1. orthorhombic Pd3Be (space group Cmcm): r2SCAN (remark: not checked against measurements) aa component of the squared intraband plasma frequency, (ħω_p,aa)² 38.0 eV², squared Drude plasma frequency (ħω_p)² along b 27.3 eV², cc component of the squared intraband plasma frequency, (ħω_p,cc)² 21.5 eV²